Relaxed structures from a DFT study of Rh on Mg's site in MgZn7Se8 (F-43m)

They can include metastable forms and reference structures, such as a clean host or a free molecule. Learned potentials proposed many of the starting structures, and made any amorphous part.

A periodic cell (Mg7RhSe64Zn56, charge -1, atomic moments summing to 1.7 μB), relaxed in r2SCAN:
128
Lattice="-11.4043 0 11.4043 0 11.4043 11.4043 -11.4043 11.4043 0" pbc="T T T"
Zn -5.683 2.85 2.832
Zn -8.553 5.719 2.834
Zn -11.411 8.52 2.89
Se -4.269 4.281 4.271
Se -7.124 7.136 4.271
Se -9.977 9.984 4.268
Se -12.824 12.828 4.262
Mg -5.723 0 5.724
Zn -8.551 2.852 5.697
Zn -2.833 2.852 5.686
Mg -11.399 5.68 5.724
Zn -5.696 5.712 5.697
Zn -8.554 8.575 5.69
Zn -11.409 11.403 5.686
Se -7.121 4.283 7.123
Se -4.269 7.136 7.126
Se -12.834 9.975 7.128
Se -9.981 12.828 7.126
Se -9.938 7.169 7.154
Se -7.156 9.951 7.161
Se -15.64 12.87 7.152
Se -12.859 15.651 7.16
Zn -11.405 8.553 8.549
Zn -11.408 2.84 8.567
Zn -5.698 2.853 8.553
Zn -8.552 5.711 8.554
Zn -2.833 5.721 8.556
Zn -5.683 8.576 8.559
Zn -14.258 11.407 8.551
Zn -8.55 11.411 8.551
Zn -11.401 14.26 8.553
Se -7.15 7.17 9.941
Se -9.943 9.946 9.945
Se -12.861 12.863 9.947
Se -15.639 15.656 9.939
Se -9.968 4.287 9.969
Se -12.83 7.127 9.977
Se -15.683 9.979 9.977
Se -4.255 9.984 9.985
Se -18.525 12.839 9.969
Se -7.123 12.827 9.984
Se -9.982 15.685 9.984
Se -12.824 18.547 9.981
Zn -11.402 5.69 11.401
Mg -5.721 5.682 11.404
Zn -14.257 8.555 11.401
Zn -8.548 8.553 11.406
Zn -17.123 11.41 11.403
Mg -11.403 11.403 11.404
Zn -5.681 11.402 11.411
Zn -19.99 14.227 11.413
Zn -14.258 14.262 11.406
Zn -8.551 14.26 11.402
Zn -11.41 17.128 11.411
Zn -14.263 19.944 11.43
Rh -11.578 22.695 11.537
Se -12.824 4.269 12.827
Se -9.976 7.127 12.83
Se -18.544 9.984 12.826
Se -7.125 9.975 12.835
Se -21.408 12.808 12.754
Se -15.683 12.833 12.83
Se -4.254 12.825 12.827
Se -12.834 15.683 12.836
Se -9.977 18.543 12.828
Se -15.649 7.162 12.861
Se -12.863 9.947 12.863
Se -9.946 12.863 12.862
Se -18.579 15.636 12.864
Se -7.156 15.649 12.86
Se -15.682 18.532 12.875
Se -12.945 21.221 12.984
Zn -14.242 5.7 14.242
Zn -17.113 8.571 14.241
Zn -20.012 11.449 14.193
Zn -22.768 14.207 14.192
Zn -11.401 8.555 14.257
Zn -14.257 11.412 14.257
Zn -8.549 11.406 14.258
Zn -17.123 14.254 14.259
Zn -11.406 14.261 14.258
Zn -19.961 17.094 14.258
Zn -14.27 17.105 14.27
Zn -17.111 19.947 14.268
Zn -14.26 22.782 14.269
Se -12.86 7.162 15.649
Se -15.647 9.948 15.648
Se -18.581 12.854 15.639
Se -7.15 12.869 15.64
Se -21.359 15.633 15.638
Se -9.937 15.655 15.64
Se -9.976 9.979 15.683
Se -12.83 12.833 15.683
Se -15.692 15.666 15.69
Se -18.546 18.522 15.691
Se -12.878 18.524 15.693
Se -15.679 21.339 15.681
Zn -14.241 8.571 17.113
Mg -17.105 11.417 17.105
Zn -11.403 11.41 17.123
Zn -19.957 14.257 17.097
Zn -14.261 14.255 17.121
Mg -22.796 17.107 17.105
Zn -17.113 17.102 17.113
Zn -14.269 19.947 17.114
Zn -19.962 19.956 17.121
Se -12.824 9.983 18.544
Se -9.966 12.839 18.523
Se -18.539 15.673 18.541
Se -15.692 18.523 18.548
Se -15.639 12.854 18.58
Se -12.869 15.643 18.572
Se -21.359 18.574 18.58
Se -18.582 21.349 18.582
Zn -14.193 11.45 20.008
Zn -17.097 14.257 19.958
Zn -19.959 17.119 19.96
Zn -14.26 17.096 19.961
Zn -22.767 20.022 20.01
Zn -17.122 19.957 19.963
Zn -19.996 22.798 19.995
Se -12.756 12.836 21.38
Se -15.638 15.633 21.36
Se -18.58 18.575 21.361
Se -21.417 21.46 21.417
Zn -14.191 14.21 22.769
Mg -17.105 17.108 22.797
Zn -20.012 20.022 22.769

A periodic cell (Mg7RhSe64Zn56, atomic moments summing to 2.5 μB), relaxed in r2SCAN:
128
Lattice="-11.4043 0 11.4043 0 11.4043 11.4043 -11.4043 11.4043 0" pbc="T T T"
Zn -2.84 2.842 0.006
Zn -8.566 8.568 0.008
Rh -11.403 11.401 0.002
Zn -2.84 0.01 2.84
Zn -0.005 2.843 2.841
Zn -11.401 8.568 2.842
Zn -8.565 11.405 2.842
Zn -5.705 2.854 2.852
Zn -8.555 5.704 2.852
Zn -2.853 5.706 2.853
Zn -5.703 8.555 2.852
Se -4.277 4.276 4.277
Se -7.13 7.129 4.277
Se -9.979 9.98 4.277
Se -12.829 12.831 4.278
Zn -8.555 2.853 5.703
Zn -2.852 2.854 5.704
Zn -5.704 5.704 5.704
Zn -14.255 8.555 5.701
Zn -8.555 8.556 5.704
Zn -2.852 8.555 5.703
Zn -11.405 11.407 5.704
Zn -8.553 14.257 5.702
Mg -11.401 17.105 5.703
Se -7.13 4.275 7.13
Se -4.277 7.129 7.13
Se -12.832 9.978 7.13
Se -9.978 12.832 7.13
Se -9.948 7.161 7.16
Se -7.162 9.948 7.162
Se -15.649 12.862 7.161
Se -12.863 15.648 7.162
Zn -8.565 0.008 8.564
Zn -11.402 2.843 8.565
Zn -5.703 2.853 8.554
Zn -14.256 5.703 8.554
Zn -8.555 5.706 8.554
Zn -2.852 5.704 8.554
Zn -17.11 8.555 8.556
Zn -11.405 8.555 8.554
Zn -5.704 8.556 8.554
Zn -0.007 8.568 8.565
Zn -14.256 11.408 8.555
Zn -8.554 11.406 8.554
Zn -2.841 11.404 8.566
Zn -11.407 14.258 8.555
Zn -5.701 14.257 8.554
Zn -8.555 17.112 8.556
Se -7.16 7.16 9.949
Se -9.945 9.945 9.945
Se -12.863 12.863 9.948
Se -15.647 15.648 9.947
Se -9.98 4.277 9.98
Se -12.832 7.128 9.979
Se -15.681 9.978 9.979
Se -4.277 9.98 9.979
Se -18.533 12.83 9.98
Se -7.129 12.831 9.979
Se -9.979 15.681 9.979
Se -12.83 18.533 9.98
Zn -8.565 2.843 11.401
Zn -11.406 5.705 11.406
Zn -14.257 8.555 11.407
Zn -8.554 8.555 11.404
Zn -2.841 8.569 11.399
Zn -17.108 11.406 11.406
Mg -11.404 11.403 11.405
Zn -5.704 11.407 11.405
Zn -14.256 14.257 11.405
Zn -8.555 14.258 11.406
Mg -17.106 17.106 11.408
Zn -11.406 17.108 11.406
Mg -5.702 17.105 11.402
Se -12.831 4.277 12.832
Se -9.978 7.129 12.832
Se -18.534 9.98 12.832
Se -7.129 9.978 12.832
Se -21.376 12.839 12.837
Se -15.681 12.831 12.832
Se -4.277 12.831 12.83
Se -12.832 15.68 12.833
Se -9.98 18.533 12.831
Se -12.84 21.375 12.84
Se -15.65 7.161 12.862
Se -12.865 9.946 12.865
Se -9.947 12.863 12.863
Se -18.573 15.641 12.863
Se -7.162 15.649 12.864
Se -15.641 18.574 12.861
Zn -8.554 5.703 14.256
Zn -11.407 8.555 14.257
Zn -5.701 8.556 14.255
Zn -14.256 11.406 14.256
Zn -8.555 11.408 14.256
Zn -17.11 14.258 14.257
Zn -11.405 14.257 14.256
Zn -14.256 17.112 14.256
Se -15.648 9.947 15.649
Se -18.572 12.863 15.643
Se -21.35 15.641 15.641
Se -9.947 15.648 15.648
Se -12.861 18.573 15.642
Se -15.64 21.352 15.64
Se -12.862 7.16 15.651
Se -9.979 9.978 15.681
Se -12.832 12.831 15.682
Se -7.161 12.862 15.65
Se -15.681 15.681 15.681
Se -18.533 18.533 15.681
Zn -8.555 8.556 17.109
Mg -17.106 11.408 17.108
Zn -11.406 11.406 17.107
Zn -14.257 14.258 17.11
Zn -17.108 17.108 17.108
Mg -11.408 17.106 17.107
Mg -17.106 22.806 17.107
Se -12.832 9.98 18.534
Se -9.98 12.83 18.533
Se -18.534 15.681 18.535
Se -15.681 18.533 18.534
Se -15.642 12.863 18.573
Se -12.863 15.641 18.573
Se -21.353 18.573 18.573
Se -18.573 21.351 18.573
Se -12.835 12.838 21.379
Se -15.64 15.641 21.352
Se -18.572 18.573 21.355
Se -21.373 21.375 21.374

A periodic cell (Mg7RhSe64Zn56, charge +2, atomic moments summing to 0.8 μB), relaxed in r2SCAN:
128
Lattice="-11.4043 0 11.4043 0 11.4043 11.4043 -11.4043 11.4043 0" pbc="T T T"
Zn -2.862 2.881 0.04
Zn -8.548 8.54 0.07
Zn -2.858 0.048 2.87
Zn -5.703 2.857 2.856
Zn -0.076 2.865 2.857
Zn -8.526 5.677 2.87
Zn -2.866 5.727 2.867
Zn -11.336 8.496 2.913
Zn -5.683 8.544 2.865
Zn -8.549 11.338 2.864
Se -4.27 4.274 4.272
Se -7.119 7.127 4.276
Se -9.969 9.966 4.306
Se -12.827 12.823 4.295
Zn -8.527 2.87 5.679
Zn -2.866 2.868 5.72
Mg -11.396 5.699 5.704
Zn -5.691 5.711 5.698
Zn -8.525 8.54 5.727
Zn -2.86 8.548 5.687
Zn -14.254 8.555 5.722
Mg -17.108 11.4 5.707
Zn -11.397 11.399 5.734
Zn -8.56 14.245 5.707
Se -7.119 4.281 7.123
Se -4.268 7.134 7.13
Se -12.832 9.975 7.134
Se -9.975 12.829 7.136
Se -9.945 7.162 7.161
Se -7.148 9.955 7.167
Se -15.648 12.855 7.16
Se -12.854 15.649 7.161
Zn -8.552 0.073 8.542
Zn -11.348 2.912 8.5
Zn -5.683 2.871 8.535
Zn -8.527 5.729 8.536
Zn -2.864 5.69 8.54
Zn -0.064 8.546 8.545
Zn -5.699 8.554 8.549
Zn -2.863 11.369 8.529
Zn -14.256 5.719 8.558
Zn -17.108 8.565 8.569
Zn -11.397 8.56 8.555
Zn -14.249 11.411 8.558
Zn -8.555 11.4 8.559
Zn -5.711 14.25 8.557
Zn -11.409 14.25 8.559
Zn -8.56 17.099 8.565
Se -9.945 9.946 9.946
Se -12.862 12.861 9.948
Se -9.98 4.303 9.971
Se -12.834 7.138 9.973
Se -7.147 7.166 9.954
Se -15.677 9.98 9.978
Se -4.262 9.99 9.991
Se -18.521 12.831 9.98
Se -7.129 12.828 9.979
Se -15.646 15.648 9.953
Se -9.976 15.671 9.98
Se -12.825 18.515 9.989
Zn -8.561 2.864 11.33
Zn -11.401 5.745 11.399
Zn -2.852 8.543 11.366
Zn -14.251 8.563 11.408
Zn -8.553 8.562 11.398
Zn -17.078 11.408 11.404
Mg -11.404 11.402 11.404
Zn -5.725 11.406 11.404
Rh -0.066 11.399 11.392
Zn -8.556 14.249 11.411
Zn -14.25 14.251 11.401
Mg -17.109 17.099 11.41
Zn -11.399 17.074 11.412
Se -12.828 4.298 12.821
Se -9.973 7.138 12.832
Se -18.516 9.979 12.83
Se -7.129 9.977 12.832
Se -21.454 12.738 12.766
Se -15.676 12.832 12.832
Se -4.264 12.82 12.818
Se -12.833 15.672 12.835
Se -9.971 18.5 12.844
Se -12.736 21.378 12.85
Se -15.648 7.162 12.855
Se -12.862 9.947 12.863
Se -9.947 12.86 12.862
Se -18.605 15.613 12.857
Se -7.15 15.639 12.855
Se -15.627 18.583 12.869
Zn -8.563 5.709 14.247
Zn -8.556 11.412 14.249
Zn -17.11 14.244 14.246
Zn -11.408 8.563 14.251
Zn -5.718 8.556 14.252
Zn -14.25 11.403 14.251
Zn -11.399 14.251 14.251
Zn -14.255 17.088 14.256
Se -15.646 9.954 15.649
Se -18.599 12.856 15.618
Se -7.15 12.853 15.644
Se -21.354 15.613 15.615
Se -9.947 15.644 15.648
Se -12.876 18.564 15.649
Se -15.628 21.341 15.629
Se -12.852 7.162 15.651
Se -9.975 9.98 15.676
Se -12.832 12.834 15.676
Se -15.697 15.674 15.678
Se -18.541 18.528 15.684
Zn -8.565 8.563 17.102
Mg -17.11 11.414 17.099
Zn -11.399 11.415 17.075
Zn -14.257 14.251 17.096
Mg -22.801 17.103 17.105
Zn -17.111 17.107 17.109
Se -12.822 9.989 18.521
Se -9.977 12.841 18.513
Se -18.54 15.679 18.531
Se -15.697 18.537 18.539
Se -15.636 12.866 18.578
Se -12.879 15.65 18.564
Se -21.353 18.59 18.595
Se -18.598 21.354 18.595
Se -15.635 15.634 21.344
Se -12.774 12.846 21.367
Se -18.596 18.59 21.357
Se -21.433 21.44 21.46
Mg -17.109 17.11 22.804

A periodic cell (Mg3RhSe32Zn28, charge +3), relaxed in HSE06:
64
Lattice="0 11.4043 0 -11.4043 0 0 0 0 11.4043" pbc="T T T"
Zn -5.717 -0.001 0
Mg -5.699 5.71 0.013
Zn -0.008 5.694 0.001
Zn -2.912 2.896 0.097
Zn -8.513 8.497 0.098
Se -1.309 10.1 1.302
Se -10.051 1.358 1.388
Se -4.305 1.426 1.421
Se -7.187 4.223 1.45
Se -1.431 4.289 1.424
Se -9.984 7.104 1.421
Se -4.21 7.2 1.446
Se -7.12 9.979 1.424
Zn -2.889 0.108 2.881
Zn -5.717 2.866 2.867
Zn -0.103 2.897 2.906
Zn -8.543 5.692 2.867
Zn -2.87 5.714 2.863
Zn -11.299 8.518 2.884
Zn -5.695 8.54 2.863
Zn -8.511 11.305 2.907
Se -7.188 1.456 4.228
Se -9.953 4.221 4.228
Se -1.454 7.2 4.203
Se -4.21 9.957 4.203
Se -1.428 1.426 4.297
Se -4.281 4.282 4.274
Se -7.128 7.129 4.275
Se -9.984 9.982 4.299
Zn -8.555 2.854 5.713
Zn -2.874 2.867 5.711
Zn -5.712 5.699 5.705
Mg -0.021 5.711 5.693
Zn -8.543 8.536 5.712
Zn -2.87 8.54 5.688
Mg -5.699 11.389 5.694
Zn -0.008 11.403 5.708
Se -9.991 1.419 7.121
Se -7.134 4.276 7.128
Se -4.281 7.129 7.122
Se -1.431 9.979 7.113
Se -4.234 1.457 7.183
Se -1.456 4.222 7.181
Se -9.953 7.176 7.183
Se -7.188 9.954 7.182
Zn -8.528 0.075 8.52
Zn -11.335 2.883 8.52
Zn -5.719 2.854 8.549
Zn -2.874 5.692 8.536
Zn -5.718 8.536 8.537
Zn -0.104 8.498 8.506
Zn -2.913 11.306 8.505
Zn -8.556 5.691 8.55
Se -4.234 4.221 9.947
Se -7.189 7.176 9.948
Se -7.13 1.42 9.984
Se -1.39 1.353 10.048
Se -9.991 4.281 9.984
Se -1.428 7.105 9.978
Se -10.056 10.019 10.048
Se -4.305 9.982 9.978
Zn -8.527 2.883 11.33
Zn -2.89 8.521 11.295
Rh -11.368 0.042 11.366

A periodic cell (Mg3RhSe32Zn28, charge +2, net moment 1 μB), relaxed in HSE06:
64
Lattice="0 11.4043 0 -11.4043 0 0 0 0 11.4043" pbc="T T T"
Rh -0.023 11.38 0.029
Zn -2.854 2.855 0.071
Zn -8.547 8.546 0.071
Se -10.015 1.387 1.301
Se -4.276 1.415 1.422
Se -7.175 4.225 1.445
Se -1.419 4.29 1.418
Se -9.985 7.124 1.422
Se -7.111 9.982 1.418
Se -1.422 9.977 1.414
Se -4.241 7.16 1.46
Zn -5.702 2.854 2.848
Zn -8.546 5.698 2.848
Zn -8.548 11.333 2.849
Zn -2.884 0.033 2.88
Zn -0.069 2.855 2.851
Zn -2.865 5.697 2.865
Zn -11.367 8.516 2.881
Zn -5.704 8.537 2.865
Se -7.186 1.448 4.204
Se -9.953 4.215 4.205
Se -1.46 7.162 4.239
Se -4.239 9.942 4.239
Se -1.422 1.414 4.272
Se -4.277 4.266 4.277
Se -7.135 7.124 4.277
Se -9.986 9.979 4.272
Zn -11.398 0.002 5.696
Mg -5.703 0.002 5.703
Zn -8.54 2.861 5.685
Zn -2.847 2.852 5.7
Mg -11.399 5.699 5.703
Zn -5.701 5.699 5.699
Zn -2.863 8.538 5.703
Zn -8.548 8.554 5.701
Se -9.967 1.433 7.098
Se -7.123 4.278 7.122
Se -4.277 7.123 7.133
Se -1.418 9.983 7.111
Se -4.203 1.447 7.185
Se -1.444 4.223 7.176
Se -9.954 7.198 7.185
Se -7.179 9.957 7.177
Zn -8.521 0.081 8.521
Zn -11.32 2.882 8.519
Zn -5.684 2.862 8.537
Zn -8.539 5.717 8.536
Zn -2.849 5.697 8.545
Zn -0.071 8.549 8.548
Zn -5.703 8.553 8.545
Zn -2.851 11.331 8.548
Se -7.098 1.434 9.965
Se -1.303 1.38 10.022
Se -4.205 4.215 9.952
Se -9.966 4.303 9.965
Se -1.424 7.124 9.984
Se -7.186 7.197 9.952
Se -4.276 9.977 9.984
Se -10.024 10.097 10.024
Zn -8.515 2.887 11.317
Zn -5.698 0.002 11.397
Zn -11.399 5.703 11.397
Mg -5.703 5.699 11.397
Zn -2.887 8.513 11.364

A periodic cell (Mg3RhSe32Zn28, charge +1, net moment 2 μB), relaxed in HSE06:
64
Lattice="0 11.4043 0 -11.4043 0 0 0 0 11.4043" pbc="T T T"
Zn -5.698 0 0.001
Zn -11.4 5.704 0
Mg -5.701 5.7 0.007
Zn -2.899 2.894 0.058
Zn -8.507 8.501 0.053
Se -10.011 1.4 1.285
Se -4.287 1.422 1.434
Se -1.429 4.298 1.427
Se -9.977 7.115 1.433
Se -7.107 9.973 1.426
Se -1.416 9.985 1.371
Se -7.172 4.229 1.453
Se -4.24 7.163 1.462
Zn -2.845 0.003 2.827
Zn -0.046 2.829 2.812
Zn -11.396 8.554 2.827
Zn -8.579 11.357 2.806
Zn -5.716 2.845 2.863
Zn -8.555 5.687 2.863
Zn -2.858 5.713 2.875
Zn -5.691 8.546 2.874
Se -7.203 1.436 4.212
Se -9.964 4.203 4.215
Se -1.446 7.178 4.239
Se -4.225 9.956 4.239
Se -1.419 1.41 4.262
Se -4.278 4.269 4.278
Se -7.132 7.124 4.277
Se -9.989 9.982 4.262
Mg -5.699 0.004 5.692
Zn -8.568 2.834 5.707
Zn -2.841 2.844 5.693
Mg -11.399 5.703 5.694
Zn -5.7 5.7 5.7
Zn -8.554 8.561 5.693
Zn -2.842 8.561 5.712
Zn -11.402 11.402 5.707
Se -9.984 1.415 7.143
Se -7.129 4.27 7.111
Se -4.268 7.131 7.121
Se -4.209 1.444 7.175
Se -1.443 4.232 7.16
Se -9.955 7.189 7.172
Se -7.167 9.959 7.159
Se -1.411 9.99 7.152
Zn -5.691 2.855 8.532
Zn -8.542 5.711 8.529
Zn -2.848 5.697 8.537
Zn -5.7 8.554 8.535
Zn -8.538 0.017 8.566
Zn -11.379 2.863 8.565
Zn -0.015 8.565 8.591
Zn -2.832 11.385 8.596
Se -4.244 4.249 9.938
Se -7.149 7.157 9.937
Se -7.102 1.427 9.965
Se -9.971 4.302 9.964
Se -1.422 7.122 9.976
Se -4.278 9.978 9.978
Se -1.406 1.477 10.067
Se -9.926 9.988 10.059
Zn -8.523 2.88 11.331
Zn -2.87 8.528 11.374
Rh -0.002 11.397 11.354

A periodic cell (Mg3RhSe32Zn28, net moment 3 μB), relaxed in HSE06:
64
Lattice="0 11.4043 0 -11.4043 0 0 0 0 11.4043" pbc="T T T"
Zn -2.844 2.84 0.005
Zn -8.562 8.557 0.005
Se -9.963 1.438 1.434
Se -4.275 1.425 1.423
Se -7.158 4.243 1.449
Se -1.424 4.276 1.423
Se -9.976 7.126 1.423
Se -7.125 9.977 1.423
Se -1.426 9.976 1.424
Se -4.235 7.166 1.452
Zn -2.839 0 2.837
Zn -0.005 2.841 2.843
Zn -5.703 2.85 2.849
Zn -8.551 5.698 2.849
Zn -2.851 5.701 2.85
Zn -5.7 8.55 2.85
Zn -11.401 8.563 2.837
Zn -8.56 11.396 2.843
Se -7.162 1.455 4.238
Se -9.946 4.239 4.238
Se -1.453 7.166 4.235
Se -4.235 9.948 4.234
Se -1.423 1.424 4.273
Se -4.273 4.276 4.272
Se -7.125 7.127 4.272
Se -9.976 9.977 4.273
Zn -8.554 2.847 5.702
Zn -2.849 2.849 5.701
Mg -11.401 5.706 5.695
Zn -5.701 5.699 5.7
Zn -2.851 8.55 5.7
Zn -8.551 8.551 5.702
Mg -5.696 11.403 5.695
Zn 0.001 11.401 5.701
Se -9.976 1.424 7.125
Se -7.126 4.275 7.124
Se -4.274 7.127 7.124
Se -1.424 9.977 7.124
Se -4.238 1.455 7.161
Se -1.45 4.243 7.157
Se -9.946 7.163 7.162
Se -7.158 9.95 7.157
Zn -2.85 5.697 8.55
Zn -8.558 0 8.558
Zn -11.401 2.843 8.558
Zn -5.702 2.848 8.552
Zn -8.553 5.698 8.552
Zn -5.703 8.551 8.55
Zn -0.006 8.558 8.561
Zn -2.844 11.396 8.56
Se -4.238 4.239 9.946
Se -7.163 7.163 9.946
Se -7.125 1.425 9.975
Se -1.435 1.437 9.964
Se -9.976 4.276 9.975
Se -1.424 7.126 9.975
Se -9.965 9.966 9.964
Se -4.275 9.977 9.975
Rh -11.394 0.008 11.394
Zn -8.558 2.843 11.399
Mg -5.696 5.706 11.401
Zn 0 5.699 11.403
Zn -2.838 8.563 11.399
Zn -5.702 11.401 11.403

A periodic cell (Mg3RhSe32Zn28, charge -1, net moment 2 μB), relaxed in HSE06:
64
Lattice="0 11.4043 0 -11.4043 0 0 0 0 11.4043" pbc="T T T"
Zn -2.866 8.533 0.014
Rh -0.127 11.282 0.113
Se -9.985 1.418 1.353
Se -4.257 1.432 1.413
Se -7.158 4.242 1.445
Se -1.416 4.282 1.415
Se -9.968 7.142 1.414
Se -7.121 9.985 1.416
Se -4.277 7.124 1.456
Se -1.558 9.838 1.568
Zn -8.592 0.037 2.787
Zn -11.365 2.81 2.788
Zn -5.695 2.847 2.832
Zn -8.553 5.704 2.833
Zn -2.847 5.692 2.845
Zn -5.71 8.554 2.845
Zn -0.01 8.526 2.875
Zn -2.871 11.389 2.872
Se -7.159 1.454 4.223
Se -9.948 4.242 4.224
Se -1.415 1.433 4.259
Se -4.274 4.272 4.272
Se -7.129 7.127 4.27
Se -1.458 7.121 4.279
Se -4.279 9.943 4.278
Se -9.966 9.986 4.259
Zn -11.395 0.005 5.692
Mg -5.714 0.017 5.712
Zn -2.834 2.849 5.694
Zn -8.546 2.855 5.681
Mg -11.382 5.688 5.713
Zn -5.696 5.704 5.695
Zn -8.55 8.566 5.694
Zn -2.847 8.554 5.709
Se -9.962 1.438 7.107
Se -7.118 4.282 7.116
Se -4.272 7.128 7.129
Se -1.417 9.984 7.119
Se -4.226 1.455 7.157
Se -1.449 4.247 7.155
Se -9.946 7.177 7.157
Se -7.154 9.953 7.157
Zn -5.683 2.856 8.544
Zn -8.543 5.72 8.543
Zn -2.789 0.038 8.588
Zn -11.403 2.837 8.563
Zn -2.835 5.707 8.553
Zn -11.364 8.612 8.589
Zn -5.692 8.566 8.554
Zn -8.566 11.4 8.566
Se -4.226 4.243 9.947
Se -7.158 7.177 9.947
Se -7.108 1.438 9.961
Se -1.355 1.426 9.974
Se -9.961 4.294 9.96
Se -1.414 7.143 9.967
Se -9.98 10.047 9.979
Se -4.256 9.987 9.968
Zn -5.692 0.005 11.394
Zn -8.57 2.831 11.402
Zn -2.79 2.812 11.364
Zn -11.394 5.708 11.393
Mg -5.715 5.688 11.383
Zn -8.592 8.612 11.364

A periodic cell (Mg3RhSe32Zn28, charge -3), relaxed in HSE06 with forces of up to 0.14 eV/Å left:
64
Lattice="0 11.4043 0 -11.4043 0 0 0 0 11.4043" pbc="T T T"
Zn -0.025 5.683 0.024
Zn -2.77 8.624 0.055
Rh -0.245 0.441 0.239
Zn -2.194 2.076 0.406
Se -9.667 1.432 1.373
Se -1.432 4.306 1.433
Se -7.089 4.36 1.436
Se -9.982 7.155 1.415
Se -4.229 7.178 1.434
Se -7.089 9.951 1.403
Se -1.44 10.061 1.44
Se -4.305 1.369 1.48
Zn -0.403 2.081 2.197
Zn -8.47 0.017 2.843
Zn -5.686 2.904 2.816
Zn -2.814 5.713 2.813
Zn -5.716 8.504 2.822
Zn -0.055 8.625 2.772
Zn -8.618 5.666 2.882
Zn -2.923 11.267 2.923
Se -10.011 4.189 4.165
Se -1.435 7.177 4.228
Se -9.946 10.001 4.239
Se -1.478 1.372 4.305
Se -7.101 1.505 4.258
Se -4.266 4.328 4.264
Se -7.157 7.133 4.285
Se -4.338 9.867 4.335
Zn -8.572 2.944 5.624
Mg -11.304 5.732 5.63
Zn -11.377 0.012 5.691
Mg -5.745 0.02 5.745
Zn -2.818 2.906 5.686
Zn -5.706 5.731 5.709
Zn -2.821 8.506 5.715
Zn -8.563 8.586 5.712
Se -9.923 1.456 7.07
Se -4.258 1.507 7.1
Se -7.131 4.314 7.127
Se -1.44 4.359 7.087
Se -1.4 9.952 7.087
Se -4.278 7.135 7.158
Se -9.966 7.235 7.202
Se -7.221 9.993 7.222
Zn -2.846 0.013 8.466
Zn -11.373 2.911 8.458
Zn -5.624 2.948 8.57
Zn -8.556 5.747 8.556
Zn -2.883 5.663 8.619
Zn -5.711 8.585 8.563
Zn -8.678 0.018 8.68
Zn -11.367 8.686 8.684
Se -1.375 1.435 9.656
Se -7.069 1.46 9.923
Se -4.241 10.001 9.948
Se -4.163 4.185 10.012
Se -9.958 4.3 9.961
Se -7.203 7.236 9.968
Se -1.415 7.155 9.981
Se -10.175 10.209 10.17
Mg -5.628 5.731 11.303
Zn -5.693 0.013 11.378
Zn -8.459 2.908 11.378
Zn -8.686 8.688 11.366

A periodic cell (Mg3RhSe32Zn28, charge -2, net moment 1 μB), relaxed in HSE06:
64
Lattice="0 11.4043 0 -11.4043 0 0 0 0 11.4043" pbc="T T T"
Zn -8.559 2.827 0.034
Zn -2.815 8.583 0.043
Rh -0.107 0.139 0.108
Se -9.894 1.421 1.421
Se -4.244 1.427 1.406
Se -1.404 4.249 1.404
Se -9.969 7.142 1.414
Se -1.411 9.945 1.41
Se -7.115 9.98 1.42
Se -7.123 4.271 1.456
Se -4.244 7.138 1.453
Zn -8.546 0.043 2.833
Zn -11.321 2.791 2.785
Zn -5.674 2.847 2.827
Zn -8.546 5.714 2.833
Zn -2.823 5.678 2.823
Zn -5.692 8.551 2.835
Zn -0.043 8.583 2.814
Zn -2.789 11.344 2.788
Se -1.406 1.427 4.243
Se -9.936 4.259 4.239
Se -1.453 7.138 4.243
Se -4.238 9.947 4.238
Se -7.118 1.474 4.258
Se -4.264 4.285 4.264
Se -7.123 7.14 4.276
Se -9.965 9.983 4.257
Zn -11.394 0.002 5.689
Zn -2.827 2.847 5.674
Zn -8.549 2.852 5.697
Mg -11.383 5.721 5.703
Zn -5.696 5.707 5.696
Zn -8.563 8.567 5.705
Zn -2.835 8.551 5.691
Mg -5.701 11.386 5.701
Se -9.966 1.433 7.118
Se -4.258 1.474 7.118
Se -7.127 4.295 7.126
Se -1.456 4.27 7.123
Se -4.276 7.14 7.122
Se -1.42 9.98 7.115
Se -9.952 7.187 7.179
Se -7.169 9.957 7.169
Zn -2.834 0.043 8.546
Zn -5.698 2.852 8.548
Zn -2.833 5.714 8.545
Zn -0.034 2.827 8.56
Zn -8.568 5.709 8.568
Zn -11.356 8.65 8.631
Zn -5.705 8.567 8.562
Zn -8.619 11.367 8.619
Se -1.42 1.419 9.895
Se -4.239 4.259 9.935
Se -7.118 1.433 9.966
Se -9.972 4.264 9.972
Se -1.415 7.142 9.968
Se -7.179 7.186 9.951
Se -4.257 9.982 9.965
Se -10.067 10.099 10.067
Zn -2.786 2.791 11.32
Zn -5.689 0.002 11.394
Zn -11.397 5.702 11.396
Mg -5.703 5.72 11.382
Zn -8.631 8.65 11.355
